| compound | theory | remark | migration barrier of the pair of substitutional Zn and a vacancy on Ru sites (along [1-210]) [eV] | migration barrier of the pair of substitutional Zn and a vacancy on Ru sites (along [10-1-2]) [eV] |
|---|---|---|---|---|
| Zn diffusion along the symmetric tilt grain boundary of hcp Ru with boundary plane (10-11) and tilt axis [1-210] | RPBE | the same calculation in r2SCAN missed its lab check | 1.73 | 2.34 |